Calculated properties

Compound; Case; Theory; Remark; Result
Si on C's site near the interface of nitrided SiO2 on the polar faces of 4H-SiC; 3.1 Å into the 4H-SiC from interface 2, the C face, (000-1), of 4H-SiC against nitrided SiO2, at a site bonded to 4 Si; HISS; "one site in one model; a metastable level in HSE06; the same calculation in HSE06 missed its lab check"; "transition level above valence band of 4H-SiC (0/-1) 3.55 eV; transition level above valence band of 4H-SiC (-1/-2) 2.79 eV"
C substituting for Si close to the interface between Al₂O₃ and 4H-SiC(0001); Al₂O₃ on Si-face 4H-SiC(0001), interface 1, 3.4 Å deep in the 4H-SiC, site with 4 C neighbours; HISS; "one site in one model; a metastable level in HSE06; the same calculation in HSE06 missed its lab check"; transition level above valence band of 4H-SiC (-1/-2) 3.63 eV